Calculated properties

According to DFT (PBEsol), Au2Cu3In (P-62m) has a ΔHf of 0.00 eV per atom.
According to MACE-MPA-0 (machine-learned potential), Ti4MoPd (P4/mmm) has a ΔHf of -0.25 eV per atom.
According to r2SCAN meta-GGA, Al2LaSc (P4/mmm) has a volumetric mass density of 4.241 g/cc, an average distance from each atom to its closest neighbor of 3.032 Å, a cell parameter a of 3.587 Å, a c of 7.237 Å and an average distance from the Al site to its 13 nearest neighbors of 3.256 Å.
According to WC, CuF6LiSr (P312) (ε_[1-100] = +2.25%, uniaxial) has a magnetization M of 0.22 Bohr magnetons per atom.
According to r2SCAN meta-GGA, CdHg4Se5 (Imm2) (remark: without LO-TO splitting) has a highest optical phonon frequency at Γ of 181 cm^-1.
At the PET-MAD-S 1.6 (machine-learned potential) level, CdMgP4Si2 (I-4) ((001) in-plane biaxial strain of +2.4%, no out-of-plane cell relaxation) shows a strain-induced change in total energy of 12.64 meV atom⁻¹ and an avg. in-plane stress (+ = tension) of 3.778 GPa.
At the r2SCAN meta-GGA level, C2CdMgN4 (R-3m) (superlattice, 2/2 stacking) shows a volumetric mass density of 3.725 g/cc, an average distance from each atom to its closest neighbor of 1.494 Å, a cell parameter a of 3.402 Å, a c of 57.82 Å, an avg. distance from Mg to its 6 NNs of 2.247 Å and an avg. distance from Cd to its 6 NNs of 2.340 Å.
At the HSE06 hybrid DFT level, AgInZr2 (Pmm2) (remark: doubtful: it includes the strain energy of another functional's geometry) shows a ΔHf of -0.16 eV per atom.
At the OFR2 level, MoSiV (P4/nmm) shows a V/N of 13.7 Å³ per atom.
According to MS-PBEl, CsI4K2Tl (P2/m) has a V/N of 52.1 Å³ per atom.
At the TASK level, AlF6LiRb2 (Fm-3m) shows a calculated Eg^dir of 11.34 eV.
At the r2SCAN meta-GGA level, GeSiTa10 (C2/m) shows a near-Fermi-level density of states (DOS, window half-width ≈ 0.4 eV) of 0.729 states/eV per atom, an isotropic shear modulus μ (Hill approximation) of 65.11 GPa, a VRH-averaged elastic modulus E of 176.5 GPa, a highest phonon frequency at q = 0 for the cell used in the calculation of 305.2 cm^-1, a Poisson's ratio (Hill) of 0.355 and a longitudinal sound velocity vl (polycrystalline) of 4.364 km/s.
According to r²SCAN+D3(BJ)-ATM, KLaO2 (P63/mmc) (remark: without LO-TO splitting) has a highest optical phonon frequency at Γ of 446 cm^-1.
At the PET-OMat-S (machine-learned potential) level, Pd2Si3 (P6_3/mmc) (ε_[0001] = -1.2%, uniaxial) shows a strain-induced change in total energy of 1.093 meV atom⁻¹ and a tension-positive uniaxial stress of -1.785 GPa.
At the PET-OMAD-S (machine-learned potential) level, In5B2AsSb6 (R3m) shows a lowest optical phonon frequency at Γ (imaginary shown as negative) of 18.53 cm^-1.
According to DFT (PBEsol), CaCuLaPd (F-43m) has a resistivity ρ at 300 K of 29.2 μΩ·cm.